{"compound": "Si-terminated CoSi2(111)/N-terminated TaN(0001) (WC type) coincidence interface with Ta on the Co site", "system": "solute replacing the most open Co atom, one per 0.86 nm², 7:12 surface-cell coincidence, 10.9° rotation, strain on TaN -2.2% and -2.2%", "method": "r²SCAN", "remark": "not checked against measurements; an idealized interface, with no sites tried inside the TaN; may depend strongly on the coverage; a lower structure may exist; the clean interface may be only metastable; the solute relaxes over 1 Å off that site", "segregation energy from its most stable form, off the lattice sites beside an empty Co site, in bulk CoSi2 (negative if bound) [eV]": -1.89}